Calculated properties

r2SCAN+rVV10 run on α-AlF3 (11-20), reaction Al* + 3 F* + 3 HCl(g) → Al vacancy + AlCl3(g) + 3 HF(g) at a top Al atom (originally bonded to 5 F), 1.39 nm² cell (remark: this method missed its lab check on which materials etch) finished: overall reaction energy per atom removed = 4.95 eV
r2SCAN+rVV10 run on one Al atom on free-standing monolayer h-BN with a 21.8° tilt boundary of pentagons and heptagons, with B-B bonds (remark: not checked against measurements) finished: barrier to pass through the sheet from where it lands (from above) = 3.09 eV, barrier to pass through the sheet from where it lands (from below) = 2.84 eV
TASK on r2SCAN geometries run on diamond-cubic Ge (Fd-3m) with 3.12% of its atoms replaced by Tl (1.4×10²¹ cm⁻³), periodically repeated neutral dopants, lattice constants fixed at the undoped r2SCAN values, no SOC, L-point conduction band edge (remark: not checked against measurements; the band edge that is followed isn't the host's outermost in this method) finished: calculated band gap of the undoped host = 0.785 eV
r²SCAN run on wurtzite GaN with Mg on 8.33% of the cation sites and Zr on 8.33% of the cation sites, (0001) film at +2% biaxial strain, one quasi-random Ga40Mg4Zr4N48 cell (remark: not checked against measurements) finished: static permittivity perpendicular to c (at fixed strain) = 10.84, static permittivity along c (at fixed strain) = 13.02
DD-RSH-CAM run on monoclinic Ga2O3, rhenium dopant on a gallium site, on the 4i site with 6 O neighbours at a mean 2.00 Å (remark: a further charge may be stable; the carriers may be the host's own; a charge may not be stable) finished: highest stable charge = 4 e
RPBE//rev-vdW-DF2 run on NH-covered Si/Ti-terminated C54-TiSi2(131) (a < b < c setting), 1.11 nm² cell (remark: not checked against measurements; the surface itself rearranges; at best metastable in rev-vdW-DF2; a forced packing, past saturation) finished: mean formation energy per adsorbate (17.2 per nm², against NH3(g) and H2(g)) = 0.27 eV
HSE06 ΔSCF on r2SCAN geometries run on hexagonal La2O3 (P-3m1), hydrogen interstitial neighboring an oxygen interstitial, charge +1, on the O site with 6 La at 2.73 Å, atom: O with 1 O at 1.47 Å and 4 La at 2.46 to 3.13 Å, bonded to the defect's own O (remark: such values missed their lab check) finished: core-level O 1s binding-energy shift (relative to the same site in the perfect crystal) = 3.17 eV, core-level O 1s binding-energy shift (relative to the mean over O's sites in the perfect crystal) = 2.91 eV
r²SCAN run on GaN (P63mc), substitutional H on the N site at a pure-edge threading dislocation (b = a), Burgers vector 1/3⟨11-20⟩, line along [0001], glide plane (1-100), core structure: 5/7 ring, one defect per 10.4 Å of line finished: distance from H to its nearest atom (at the core, charge 0) = 1.02 Å, Löwdin charge of H (at the core, charge 0) = 0.29 e, distance of its best site from the core's centre (charge 0) = 0.4 Å, excess Voronoi volume of its best site in the clean core (charge 0) = -3.5 %
r2SCAN+rVV10 run on hexagonal 2H-MoSe2 (P63/mmc) with Se sites 1.56% occupied by As (5.0×10²⁰ dopants/cm³), bulk layered crystal, periodic array of neutral dopants, at the undoped r2SCAN+rVV10 lattice (remark: not checked against measurements; rough, as the carriers share unlike valleys) finished: mean linear lattice strain if the cell were freed = -0.125 %, lattice strain along c if the cell were freed = -0.646 %, lattice strain perpendicular to c if the cell were freed = 0.136 %, linear lattice strain per dopant density = -2.48 Å³, calculated change in the band gap from the dopants' lattice strain alone = -0.035 eV
rev-vdW-DF2//r2SCAN+rVV10 run on a-Si3N4 with 4.3 NH2/nm² and 4.3 NH/nm², WCl5 adsorbed on a full inhibitor layer of acetylacetone (enol) (bound by Hacac + NH2* → C5H7O2* + NH3; 3.4 per nm²), less one molecule per cell,, 1.16 nm² cell (remark: not checked against measurements; one patch of a glass that a learned potential made; the slab has a lower form) finished: molecular adsorption energy (negative if bound) = -1.63 eV
GGA-PBEsol run on MgO in the rock-salt structure with Be occupying 2 of the 16 Mg sites in the cell, one quasi-random cell, (001) film at 0% biaxial strain, space group Cm, pseudocubic axes a ≤ b, single domain at 0 K and fixed strain (remark: the same calculation in r2SCAN+rVV10 missed its lab check; r2SCAN+rVV10 misses the rise in permittivity seen in real (Be,Mg)O films) finished: mean static permittivity = 10.3, static permittivity normal to the film = 10.1, static permittivity along a = 10.1, static permittivity along b = 10.9, static permittivity along c = 10.1
RPBE//r2SCAN+rVV10 run on hydrogen-terminated Si(001)-2×1 surface with one carbon atom just beneath the reaction site, reaction SiH2(g) + H* → SiH3* (insertion in a surface bond) at a surface Si atom, 2.36 nm² cell (remark: not checked against measurements; a structure isn't fully relaxed) finished: reaction energy (from the separated reactants to the product) = -2.33 eV
ωB97X-D3(BJ) run on gaseous ZnEt2(NH3), name: amminediethylzinc finished: Zn-C distance (center to ligand) = 1.985 Å, Zn-N distance = 2.323 Å, C-Zn-C angle = 157 degrees, C-Zn-N angle = 102 degrees
r2SCAN+rVV10 run on Ru (0001), bare, reaction Ru(dmbd)(CO)3 → C9H9O3Ru* + H* (by C-H scission; Ru(dmbd)(CO)3 = tricarbonyl(2,3-dimethylbutadiene)ruthenium) at a full inhibitor layer of butanal (bound by butanal → C4H7O* + ½ H2; 3.8 per nm²), less one molecule per cell,, 1.57 nm² cell (remark: not checked against measurements) finished: transition-state energy (relative to the separated reactants) = -0.01 eV, activation barrier (from the adsorbed state) = 1.20 eV, shift of the transition-state energy by the inhibitor (inhibited less uninhibited surface, each at its best site) = 3.84 eV, reaction energy (from the separated reactants to the adsorbed products) = -0.75 eV
r2SCAN+rVV10//rev-vdW-DF2 run on HMe-amd adsorbed on Ni/Si-terminated NiSi(111), HMe-amd: N,N'-dimethylacetamidine (remark: the same calculation in rev-vdW-DF2 missed its lab check on binding energies) finished: harmonic free energy of adsorption at 10 Pa (200 °C) = -1.25 eV, harmonic free energy of adsorption at 10 Pa (300 °C) = -0.93 eV, harmonic free energy of adsorption at 10 Pa (400 °C) = -0.61 eV
r²SCAN run on amorphous In-Ga-Zn-O (In:Ga:Zn = 5:1:6), O atom (bonded to 1 In and 2 Zn; 3.60 Å from the defect) at interstitial H (charge -1; as a hydroxyl; nearest metals Zn at 2.1 Å, In at 2.4 Å, Zn at 2.5 Å, Zn at 2.6 Å and Zn at 2.9 Å) (remark: such values missed their lab check; a learned potential made the glass; the structure isn't a minimum in HSE06; it may ionize in a larger cell; metals trap two of the electrons, and in HSE06 such forms are almost never as stable as charge +1; includes a lasting rearrangement of the glass; the sign means little, as η is near 1) finished: quadrupole coupling C_Q of ¹⁷O = 4.14 MHz, field-gradient asymmetry η = 0.92
ωB97M-V//ωB97X-D3(BJ) run on gas-phase bond fission of CClBr yielding CCl + Br (remark: not checked against measurements) finished: bond dissociation energy at 0 K = 2.56 eV
LAK on r2SCAN geometries run on amorphous Ga-Zn oxide (Ga:Zn = 1:5), Zn atom (bonded to 4 O; 3.25 Å from the defect) at an O vacancy holding one H (charge -1; as H on metal; the missing O was bonded to 1 Ga and 3 Zn; nearest metals Zn at 1.4 Å, Zn at 1.9 Å, Zn at 2.0 Å, Ga at 2.3 Å and Zn at 3.3 Å) (remark: such values missed their lab check; a learned potential made the glass; it may ionize in a larger cell; metals trap two of the electrons, and in HSE06 such forms are almost never as stable as charge +1) finished: quadrupole coupling C_Q of ⁶⁷Zn = 30.0 MHz
r2SCAN + T-matrix and Boltzmann transport run on wurtzite BeO (P63mc), chlorine dopant on an oxygen site, charge +1, no free-carrier scattering, 1e20 defects/cm³, averaged over directions (remark: this method missed its lab check on dopants that give free carriers) finished: lattice thermal conductivity at 300 K (with only the defect's mass change) = 238 W/(m K)
LAK on r2SCAN geometries run on amorphous In-Ga-Zn-O (In:Ga:Zn = 2:1:2), O atom (bonded to 3 In; 2.91 Å from the defect) at an O vacancy holding two H (charge +2; as one H on metal and a hydroxyl; the missing O was bonded to 3 In and 1 Ga; nearest metals Ga at 1.8 Å, In at 2.3 Å, In at 2.5 Å, In at 2.5 Å and Ga at 3.6 Å) (remark: such values missed their lab check; a learned potential made the glass) finished: quadrupole coupling C_Q of ¹⁷O = 4.66 MHz
ωB97M-V//ωB97X-D3(BJ) run on the gas-phase abstraction Al(CH3)3 + OH → Al(CH2)(CH3)2 + H2O finished: Eckart tunneling factor at the highest transition state (100 °C) = 1, Eckart tunneling factor at the highest transition state (200 °C) = 1, Eckart tunneling factor at the highest transition state (300 °C) = 1, Eckart tunneling factor at the highest transition state (400 °C) = 1
r2SCAN+rVV10 run on bare Co(0001), tricarbonyl(trimethylenemethane)ruthenium adsorbed on a full inhibitor layer of aniline (bound by aniline → C6H6N* + ½ H2; 2.0 per nm²), less one molecule per cell,, 1.47 nm² cell (remark: not checked against measurements) finished: molecular adsorption energy (negative if bound) = -0.57 eV
HSE run on orthorhombic SrBi2Ta2O9 (Cmc21), potassium dopant on a bismuth site (remark: this charge state isn't settled) finished: distance from the K atom to its nearest neighbour, O (charge +4) = 2.63 Å, displacement of the K atom from the lattice site (charge +4) = 0.72 Å, distance from the K atom to its nearest neighbour, O (charge +3) = 2.61 Å, displacement of the K atom from the lattice site (charge +3) = 1.00 Å, distance from the K atom to its nearest neighbour, O (charge +2) = 2.63 Å, displacement of the K atom from the lattice site (charge +2) = 1.14 Å
HSE06 on r2SCAN geometries run on amorphous InGaZnO4, O atom (bonded to 1 In and 2 Ga; 3.01 Å from the defect) at an O vacancy holding two H (charge +2; as one H on metal and a hydroxyl; the missing O was bonded to 3 In and 1 Zn; nearest metals In at 1.8 Å, Zn at 2.0 Å, In at 2.4 Å, In at 2.6 Å and Ga at 3.5 Å) (remark: such values missed their lab check; a learned potential made the glass; includes a lasting rearrangement of the glass) finished: quadrupole coupling C_Q of ¹⁷O = 5.76 MHz
r2SCAN+rVV10 run on one Cs atom on a perfect, vacancy-free 1H-MoTe2 ML sheet (freestanding), at the transition state for passing through finished: deformation energy of the sheet = 6.04 eV
ωB97M-V//ωB97X-D3(BJ) run on loss of H⁺ from gas-phase C2H5F⁺ leaving neutral CH3CHF, parent molecule: fluoroethane (remark: not checked against measurements) finished: dissociation energy at 0 K = 6.30 eV
r²SCAN run on polar Pca2₁ Hf0.5Zr0.5O2 containing Sr on 3.12% of cation sites together with compensating O-site vacancies on 1.56% of O sites, (111) film at +3% biaxial strain, one quasi-random Zr16Hf15SrO63 cell (remark: not checked against measurements) finished: lattice constant a = 5.346 Å, lattice constant b = 5.125 Å, lattice constant c = 5.148 Å
HSE06 ΔSCF on HSE06+D3(BJ) geometries run on SiO2 (amorphous) on MoS2 (monolayer), mean line of the regular O atoms inside the amorphous SiO2 in a stack (remark: one small model of the interface) finished: core-level O 1s binding energy (from the valence band maximum of monolayer MoS2, calibrated to one measured line) = 531.35 eV
GGA-PBEsol run on fluorite-type CoSi2, germanium dopant on a silicon site neighboring a silicon vacancy defect, in the lowest form on its migration path (remark: a rival form or path lies close; not checked against measurements) finished: lowest principal value of the elastic dipole (positive if it expands the crystal) = -3.3 eV, middle principal value of the elastic dipole (positive if it expands the crystal) = -3.2 eV, highest principal value of the elastic dipole (positive if it expands the crystal) = -1.0 eV
optB88-vdW//r2SCAN+rVV10 run on amorphous TiO2 with 4.1 OH per nm², reaction MoCl5 → MoCl4* + Cl* at a full inhibitor layer of (dimethylamino)trimethylsilane (bound by SiMe3(NMe2) + H* → SiC3H9* + C2H7N; 3.4 per nm²), 1.46 nm² cell (remark: not checked against measurements; from a constrained structure, not a true saddle; one patch of a glass that a learned potential made; the top may be a constrained point on the way into the layer) finished: transition-state energy (relative to the separated reactants) = -0.08 eV, shift of the transition-state energy by the inhibitor (inhibited less uninhibited surface, each at its best site) = 1.22 eV
r2SCAN+rVV10 run on substitutional Sn on the Al site at the 180° domain wall lying in the (10-10) plane of wurtzite AlN, the zigzag inversion boundary IDB*, charge +1, one defect per 93 Å² of wall finished: shortest bond of Sn (at its best place at the wall) = 2.02 Å, Bader charge of Sn (at its best place at the wall) = 2.05 e, shortest bond of Sn (in its preferred domain) = 2.02 Å, Bader charge of Sn (in its preferred domain) = 2.05 e
PBEsol ΔSCF on r2SCAN geometries run on wurtzite ZnO (P63mc), indium dopant on a zinc site neighboring a tin dopant on a zinc site, charge +1, atom: In with 4 O at 2.07 to 2.12 Å, part of the defect (remark: such values missed their lab check, which had only other elements; less sure, as charge may have moved towards the hole) finished: core-level In 3d binding-energy shift (relative to In on Zn's site at charge +1) = -0.28 eV